r2SCAN molecular dynamics predicts that the recoil ejection of HfF from the surface of amorphous HfO2 with 6.7 OH per nm², then modified (OH replaced by F: 6.7 per nm²) (kick along the outward normal to the group HfF as a whole with ligands that it shared with its neighbours, which has 4 Hf-O, 2 Hf-F and 1 F-Hf bonds to the surface and whose Hf lies 3.49 Å below the highest atom, 1.19 nm² cell at 0 K, one trajectory after a recoil of 25.7 eV, the departing fragment being the kicked atoms with any ligands that hung on them, less any that have broken away) (remark: a learned potential made the glass) has a magnetic moment within the departing fragment's atomic spheres at 237.01 fs of 0.00 μ_B, a magnetic moment within the departing fragment's atomic spheres at 269.33 fs of 0.00 μ_B and a magnetic moment within the departing fragment's atomic spheres at 302.95 fs of 0.00 μ_B.